Relaxed structures from a DFT study of interstitial F at the P core of the 30° Shockley partial in InP (F-43m)

They can include metastable forms and reference structures, such as a clean host or a free molecule. Learned potentials proposed many of the starting structures, and made any amorphous part.

The defect in the dipole's cell (FIn288P288, charge -1), relaxed in r2SCAN:
577
Lattice="22.3452 -20.4671 0.9988 21.172 20.4671 -0.9253 0 0 16.707" pbc="T T T"
P 13.004 9.785 -0.408
In 27.551 7.222 -0.254
P 27.515 9.777 -0.253
In 15.433 10.628 -0.276
In 29.91 10.651 -0.339
P 17.895 6.386 -0.231
P 25.145 6.374 -0.195
In 20.314 7.226 -0.193
P 20.286 9.782 -0.206
In 22.7 10.63 -0.2
P 15.464 13.19 -0.248
P 22.701 13.186 -0.158
In 17.889 14.04 -0.168
In 25.109 14.039 -0.193
In 25.219 3.819 -0.137
P 17.957 16.598 -0.07
P 25.13 16.593 -0.105
In 15.839 0.433 0.005
In 20.38 17.467 -0.044
P 13.5 -0.485 0.076
In 27.996 -2.982 0.231
In 13.535 -3.038 0.273
P 32.973 -3.742 0.368
In 11.177 -6.556 0.475
In 32.948 -6.322 0.482
P 11.21 -4.043 0.467
P 8.737 -7.277 0.622
In 6.352 -3.006 0.747
In 35.414 -2.927 0.852
P 6.38 -0.446 0.916
In 4.049 0.467 1.021
P 42.931 -0.442 1.129
In 40.546 0.426 1.183
P 35.615 -0.394 1.286
P 4.402 3.004 1.258
In 6.86 3.823 1.321
P 6.922 6.383 1.43
In 35.924 3.888 1.524
P 9.964 -0.638 1.616
P 35.968 6.439 1.563
In 9.36 7.2 1.613
P 11.892 2.92 1.708
P 33.519 3.129 1.692
In 31.146 7.291 1.705
P 31.13 9.835 1.733
In 11.794 10.671 1.661
In 14.301 3.822 1.835
P 14.245 6.381 1.758
P 28.763 6.387 1.829
In 16.669 7.227 1.848
P 16.655 9.785 1.823
In 26.315 10.631 1.843
P 19.186 2.975 1.946
In 28.826 3.827 1.888
P 21.527 6.377 1.902
In 23.938 7.225 1.893
P 23.906 9.78 1.885
In 19.075 10.632 1.881
P 19.093 13.191 1.923
P 26.308 13.185 1.882
In 21.509 14.045 1.941
P 31.261 -0.454 1.978
P 26.428 2.969 1.955
In 21.598 3.821 1.964
P 21.566 16.602 2.038
In 23.98 17.469 2.012
P 24.176 -0.445 2.101
In 12.242 0.401 2.091
In 19.345 0.424 2.115
In 26.575 0.414 2.067
P 16.947 -0.43 2.151
P 19.522 -17.481 2.305
In 21.93 -16.617 2.261
P 22.004 -14.059 2.342
In 21.995 -6.395 2.336
P 21.929 -3.839 2.256
In 17.099 -2.983 2.284
In 24.342 -2.996 2.266
In 33.504 0.663 2.335
In 17.2 -13.192 2.401
In 24.421 -13.209 2.352
P 17.202 -10.638 2.426
P 24.445 -10.65 2.376
In 19.61 -9.794 2.376
In 26.869 -9.814 2.419
P 26.857 -7.253 2.384
P 19.584 -7.238 2.353
In 14.753 -6.405 2.437
P 14.708 -3.851 2.385
P 29.231 -3.841 2.354
In 31.65 -2.951 2.393
In 29.278 -6.399 2.458
In 9.965 -3.105 2.463
P 31.727 -10.689 2.559
In 12.376 -9.82 2.563
P 12.359 -7.273 2.596
P 34.162 -7.22 2.599
In 7.538 -6.431 2.723
In 36.597 -6.4 2.829
P 7.561 -3.883 2.788
In 7.822 0.423 2.831
P 36.655 -3.84 2.923
In 39.102 -3.009 3.026
P 2.958 -0.439 3.126
In 0.575 0.435 3.178
P 39.36 -0.46 3.255
In 36.972 0.374 3.36
P 8.139 2.926 3.395
P 37.095 2.959 3.576
In 10.6 3.723 3.742
P 10.587 6.309 3.723
In 34.772 7.276 3.668
In 32.378 3.991 3.808
P 32.343 6.519 3.799
In 13.002 7.213 3.829
P 13.007 9.788 3.769
In 29.927 10.664 3.835
P 17.891 6.376 3.948
In 27.558 7.24 3.919
P 27.526 9.795 3.922
In 15.432 10.638 3.901
P 15.457 13.201 3.93
P 15.533 2.972 3.959
P 30.034 2.969 3.965
In 17.956 3.818 4.019
In 25.219 3.824 4.036
P 25.153 6.38 3.979
In 20.31 7.224 3.985
P 20.289 9.782 3.971
In 22.704 10.635 3.978
P 22.718 13.194 4.019
In 17.883 14.043 4.014
In 25.129 14.054 3.987
In 30.119 0.389 4.106
P 22.817 2.97 4.059
P 17.945 16.6 4.119
P 25.194 16.614 4.072
In 20.369 17.465 4.137
P 27.73 -0.453 4.194
P 20.584 -0.438 4.19
In 15.674 0.424 4.205
In 22.976 0.418 4.179
P 23.128 -17.473 4.345
In 20.716 -2.99 4.337
P 13.248 -0.445 4.302
In 18.314 -16.628 4.404
In 25.552 -16.615 4.356
P 25.629 -14.057 4.443
In 20.797 -13.21 4.437
P 23.208 -7.244 4.434
In 18.375 -6.393 4.443
P 25.564 -3.851 4.374
P 18.315 -3.839 4.369
In 27.982 -2.996 4.417
P 18.388 -14.065 4.478
In 28.058 -13.218 4.512
P 28.093 -10.653 4.521
P 20.813 -10.649 4.464
In 15.999 -9.796 4.525
In 23.228 -9.802 4.461
P 15.974 -7.246 4.512
In 25.629 -6.408 4.462
P 32.986 -3.731 4.542
In 13.477 -2.999 4.457
P 13.598 -10.648 4.626
In 30.52 -9.802 4.629
P 30.533 -7.227 4.566
In 11.122 -6.367 4.661
In 32.952 -6.315 4.658
P 11.065 -3.786 4.67
P 8.735 -7.254 4.803
In 6.441 -2.997 4.924
In 35.452 -2.971 5.023
P 6.718 -0.438 5.022
In 33.587 0.656 5.133
In 4.284 0.422 5.156
P 42.885 -0.442 5.315
In 40.495 0.427 5.385
P 4.448 2.98 5.425
P 35.829 -0.472 5.489
In 6.894 3.8 5.49
P 6.937 6.368 5.595
In 35.949 3.897 5.68
P 35.976 6.445 5.742
In 9.368 7.197 5.787
In 11.795 10.672 5.837
P 11.859 2.902 5.911
P 33.561 3.106 5.865
P 14.237 6.368 5.94
In 31.139 7.307 5.906
P 31.127 9.849 5.92
In 14.284 3.804 6.024
In 28.814 3.835 6.031
P 28.758 6.395 6.003
In 16.662 7.222 6.023
P 16.653 9.783 5.996
In 26.315 10.627 6.021
P 19.195 2.977 6.12
P 26.418 2.971 6.129
In 21.605 3.823 6.14
P 21.531 6.378 6.077
In 23.942 7.224 6.067
P 23.906 9.779 6.062
In 19.076 10.63 6.057
P 19.099 13.188 6.095
P 26.302 13.179 6.067
In 21.516 14.048 6.114
P 31.464 -0.383 6.181
P 21.58 16.605 6.202
In 23.995 17.48 6.174
P 16.981 -0.434 6.254
P 24.147 -0.446 6.295
In 19.37 0.426 6.253
In 26.537 0.416 6.268
In 21.926 -16.619 6.442
P 21.924 -3.838 6.441
In 17.095 -2.986 6.444
In 24.337 -2.997 6.447
P 19.513 -17.48 6.482
P 22.002 -14.059 6.52
In 24.42 -13.207 6.531
P 19.581 -7.235 6.537
In 21.992 -6.393 6.517
P 14.705 -3.854 6.526
P 29.257 -3.819 6.528
In 12.135 0.402 6.473
In 17.206 -13.187 6.577
P 17.202 -10.633 6.61
P 24.448 -10.647 6.552
In 19.61 -9.791 6.556
In 26.873 -9.809 6.604
P 26.868 -7.245 6.562
In 14.754 -6.406 6.598
In 29.29 -6.383 6.635
In 31.679 -2.908 6.569
P 31.73 -10.691 6.734
In 12.372 -9.808 6.708
P 12.354 -7.261 6.707
P 34.16 -7.219 6.775
In 7.532 -6.44 6.916
In 9.959 -3.133 6.915
In 36.594 -6.403 7.018
P 7.539 -3.899 7.011
P 36.644 -3.845 7.129
In 39.083 -2.995 7.211
P 3.027 -0.427 7.23
In 0.629 0.432 7.301
In 7.684 0.42 7.265
P 9.979 -0.627 7.547
P 39.3 -0.442 7.466
In 36.912 0.454 7.608
P 8.103 2.946 7.601
P 37.096 3.009 7.764
In 34.761 7.284 7.842
In 10.575 3.725 7.945
P 10.58 6.313 7.904
P 13.007 9.79 7.945
In 32.362 3.908 7.956
P 32.352 6.461 7.964
In 12.996 7.215 8.007
In 29.913 10.666 8.021
P 15.564 2.982 8.133
P 29.997 3.002 8.13
P 17.901 6.393 8.123
In 27.552 7.228 8.101
P 20.29 9.786 8.148
P 27.519 9.784 8.103
In 15.435 10.631 8.078
P 15.466 13.193 8.105
In 30.174 0.454 8.21
P 22.814 2.969 8.241
In 17.973 3.84 8.191
In 25.22 3.822 8.217
P 25.147 6.377 8.159
In 20.319 7.231 8.161
In 22.704 10.634 8.155
P 22.706 13.189 8.199
In 17.891 14.042 8.185
In 25.115 14.045 8.169
P 27.781 -0.436 8.34
P 17.962 16.599 8.281
P 25.139 16.596 8.256
In 20.387 17.468 8.305
P 13.542 -0.474 8.425
P 20.537 -0.431 8.383
In 15.868 0.444 8.358
In 22.94 0.414 8.371
P 23.145 -17.477 8.513
In 25.576 -16.628 8.522
P 18.295 -3.831 8.547
P 25.576 -3.841 8.548
In 20.7 -2.983 8.515
In 18.327 -16.618 8.587
P 25.638 -14.067 8.61
In 20.8 -13.205 8.614
P 20.818 -10.646 8.64
In 23.232 -9.799 8.637
P 23.215 -7.241 8.609
In 18.361 -6.387 8.622
In 25.635 -6.399 8.636
In 13.51 -3.031 8.629
In 27.995 -2.981 8.585
P 18.392 -14.057 8.655
In 28.074 -13.248 8.689
P 28.096 -10.675 8.698
In 15.984 -9.79 8.703
P 15.955 -7.235 8.692
P 30.529 -7.234 8.743
P 32.973 -3.743 8.721
P 13.576 -10.629 8.798
In 30.519 -9.809 8.804
In 11.176 -6.503 8.843
In 32.948 -6.323 8.836
P 11.188 -3.997 8.93
P 8.744 -7.263 8.987
In 6.363 -2.995 9.115
In 35.414 -2.928 9.204
P 6.476 -0.451 9.332
In 4.13 0.44 9.391
P 42.946 -0.441 9.458
In 40.557 0.426 9.524
P 35.614 -0.395 9.637
P 4.424 2.988 9.62
In 6.893 3.771 9.709
P 10.004 -0.556 9.753
P 6.934 6.347 9.793
In 35.924 3.888 9.875
P 35.968 6.438 9.913
P 33.518 3.128 10.044
In 9.363 7.193 9.969
In 11.794 10.669 10.016
P 11.909 2.926 10.07
P 14.251 6.389 10.112
In 31.146 7.294 10.059
P 31.132 9.838 10.088
In 14.307 3.83 10.19
In 28.826 3.829 10.242
P 28.763 6.389 10.183
In 16.672 7.232 10.201
In 23.942 7.231 10.247
P 16.657 9.789 10.177
P 23.913 9.787 10.24
In 19.077 10.635 10.235
In 26.322 10.647 10.198
P 26.326 13.202 10.24
P 31.26 -0.455 10.331
P 19.187 2.979 10.301
P 26.427 2.97 10.309
In 21.599 3.825 10.319
P 21.53 6.38 10.256
P 19.093 13.192 10.277
In 21.508 14.047 10.295
In 12.24 0.392 10.425
In 26.574 0.415 10.422
P 21.562 16.603 10.391
In 23.975 17.472 10.37
P 16.947 -0.424 10.516
P 24.175 -0.443 10.457
In 19.344 0.428 10.476
In 21.936 -16.62 10.61
P 21.928 -3.837 10.608
In 17.096 -2.978 10.637
In 24.341 -2.994 10.619
P 19.527 -17.482 10.656
P 22.006 -14.061 10.692
In 24.424 -13.212 10.699
P 24.446 -10.652 10.726
In 19.609 -9.792 10.728
P 26.857 -7.255 10.737
P 19.583 -7.237 10.705
In 21.994 -6.393 10.689
P 14.707 -3.841 10.737
P 29.231 -3.842 10.707
In 31.65 -2.952 10.746
In 33.503 0.661 10.687
In 17.199 -13.191 10.753
P 17.202 -10.637 10.778
In 26.87 -9.816 10.773
In 14.75 -6.395 10.792
In 29.278 -6.4 10.812
P 31.728 -10.694 10.913
In 12.376 -9.812 10.916
P 12.36 -7.269 10.95
In 9.925 -2.852 10.94
P 34.162 -7.221 10.952
In 7.556 -6.383 11.085
In 36.597 -6.4 11.181
P 7.569 -3.836 11.171
P 36.655 -3.84 11.275
In 39.103 -3.009 11.375
In 7.995 0.29 11.356
P 2.947 -0.436 11.465
In 0.569 0.435 11.514
P 39.363 -0.459 11.596
In 36.974 0.374 11.707
P 8.168 2.862 11.78
P 37.095 2.958 11.927
In 34.774 7.272 12.019
In 10.595 3.717 12.097
P 10.59 6.306 12.079
P 13.007 9.787 12.124
In 32.378 3.988 12.161
P 32.344 6.517 12.151
In 13.002 7.211 12.182
In 29.927 10.67 12.188
P 15.528 2.969 12.315
P 30.034 2.968 12.317
P 17.89 6.374 12.302
P 25.154 6.381 12.333
In 20.308 7.222 12.339
In 27.558 7.242 12.272
P 20.288 9.78 12.324
P 27.527 9.797 12.276
In 15.431 10.637 12.255
In 22.703 10.635 12.331
P 15.454 13.201 12.283
In 25.125 14.057 12.338
P 22.817 2.971 12.414
In 17.951 3.815 12.375
In 25.218 3.825 12.39
P 22.715 13.192 12.372
In 17.88 14.043 12.367
P 25.177 16.613 12.432
F 9.415 -0.943 12.464
P 27.731 -0.453 12.547
P 20.582 -0.437 12.55
In 22.974 0.418 12.536
In 30.121 0.388 12.459
P 17.939 16.6 12.472
In 20.361 17.467 12.488
In 15.642 0.418 12.563
P 23.127 -17.474 12.697
In 25.552 -16.614 12.701
P 25.564 -3.85 12.726
P 18.317 -3.839 12.72
In 20.717 -2.989 12.691
P 13.211 -0.44 12.665
In 18.314 -16.629 12.753
P 18.388 -14.065 12.828
P 25.63 -14.055 12.79
In 20.797 -13.21 12.785
P 20.813 -10.649 12.815
In 23.228 -9.803 12.81
P 23.208 -7.244 12.785
In 18.376 -6.392 12.796
In 25.628 -6.407 12.813
In 13.476 -2.99 12.811
In 27.982 -2.996 12.769
In 28.063 -13.226 12.86
P 28.094 -10.659 12.872
In 16 -9.796 12.877
P 15.975 -7.245 12.863
P 30.533 -7.228 12.919
P 32.987 -3.731 12.895
P 13.601 -10.653 12.973
In 30.52 -9.803 12.981
In 11.126 -6.353 13.011
In 32.952 -6.315 13.011
P 11.075 -3.785 13.03
P 8.741 -7.249 13.156
In 6.409 -2.951 13.285
In 35.454 -2.97 13.376
P 6.556 -0.401 13.425
In 4.181 0.447 13.542
In 33.591 0.654 13.485
P 42.872 -0.44 13.654
In 40.484 0.427 13.731
P 35.835 -0.472 13.841
P 4.425 2.999 13.784
In 6.891 3.784 13.831
P 6.933 6.357 13.945
In 35.95 3.895 14.033
P 35.978 6.443 14.095
In 9.362 7.195 14.135
P 33.563 3.104 14.218
In 11.793 10.67 14.191
P 11.839 2.884 14.27
P 14.229 6.355 14.294
In 31.14 7.302 14.257
P 16.649 9.775 14.349
P 31.129 9.844 14.268
In 14.267 3.786 14.378
In 28.814 3.833 14.384
P 21.529 6.376 14.431
P 28.758 6.392 14.355
In 16.655 7.213 14.376
In 23.94 7.223 14.421
P 23.905 9.778 14.415
In 19.07 10.625 14.41
In 26.314 10.628 14.373
P 19.092 13.183 14.448
P 26.304 13.18 14.417
P 31.467 -0.383 14.534
P 19.192 2.975 14.475
P 26.418 2.97 14.482
In 21.602 3.82 14.494
In 21.508 14.043 14.465
In 23.971 17.477 14.525
P 16.963 -0.437 14.61
P 24.149 -0.448 14.648
In 19.356 0.423 14.609
In 26.538 0.415 14.621
P 21.561 16.601 14.558
P 19.507 -17.48 14.834
In 21.918 -16.616 14.789
P 21.926 -3.84 14.794
In 17.1 -2.988 14.797
In 24.338 -2.998 14.8
In 12.052 0.378 14.845
P 21.999 -14.057 14.87
In 17.207 -13.188 14.929
In 24.416 -13.203 14.876
P 24.446 -10.644 14.902
In 19.611 -9.793 14.909
P 19.582 -7.237 14.889
P 26.867 -7.243 14.913
In 21.993 -6.395 14.87
P 14.714 -3.857 14.874
P 29.258 -3.818 14.88
In 31.68 -2.908 14.922
P 17.204 -10.635 14.962
In 26.872 -9.805 14.95
P 12.361 -7.278 15.046
In 14.757 -6.41 14.95
In 29.29 -6.382 14.987
P 31.728 -10.693 15.087
In 12.377 -9.821 15.056
P 34.159 -7.221 15.129
In 9.929 -3.078 15.217
In 7.532 -6.432 15.259
In 36.593 -6.403 15.372
P 7.529 -3.889 15.352
P 36.642 -3.845 15.483
In 39.081 -2.994 15.566
P 2.943 -0.428 15.598
In 7.628 0.417 15.589
In 0.566 0.439 15.663
P 39.302 -0.441 15.822
In 36.912 0.454 15.963
P 8.082 2.941 15.957
P 9.9 -0.625 16.077
P 37.095 3.009 16.119
In 34.762 7.28 16.196
In 10.55 3.728 16.288
In 32.364 3.906 16.309
P 10.573 6.313 16.256
P 32.352 6.459 16.317
In 12.992 7.21 16.358
P 15.554 2.972 16.487
P 29.998 3.001 16.483
In 17.965 3.832 16.545
In 30.176 0.453 16.563
P 22.814 2.966 16.594
P 20.536 -0.434 16.732
P 27.783 -0.437 16.693
In 22.94 0.412 16.722
P 23.126 -17.471 16.867
In 18.326 -16.618 16.94
In 25.551 -16.607 16.867
P 18.298 -3.834 16.901
P 25.577 -3.842 16.901
In 20.703 -2.986 16.869
P 18.392 -14.057 17.009
P 25.628 -14.05 16.964
In 20.8 -13.205 16.967
In 28.064 -13.233 17.025
P 28.093 -10.664 17.046
P 20.819 -10.647 16.993
In 23.233 -9.8 16.99
P 15.958 -7.24 17.044
P 23.216 -7.242 16.962
In 18.364 -6.391 16.975
In 25.635 -6.4 16.989
In 15.986 -9.795 17.056
P 30.529 -7.231 17.096
P 13.577 -10.633 17.152
In 30.518 -9.806 17.156
